| Compound | Case | Method | Remark | Ru 3d5/2 BE (vs. EF, one-point calibration to experiment) [eV] | ΔBE(Ru 3d5/2) vs. the substrate peak [eV] |
|---|---|---|---|---|---|
| (0001) face of ruthenium with 25% of its hcp hollows filled by oxygen in a 2×2 superstructure | surface Ru atom (bonded to O and 9 Ru, and to 2 O of the adsorbate; 1.0 Å below the adsorbate-free surface's top heavy atom) beside reacted RuO4 (split into O2Ru (on Ru) and 2 × O (on Ru)), adsorbed at a surface density of 0.99 × 10¹⁴ per cm² | RPBE ΔSCF on r²SCAN+rVV10 geometries | its lab check passed, but had no case like this; other products may be lower | 280.56 | 0.56 |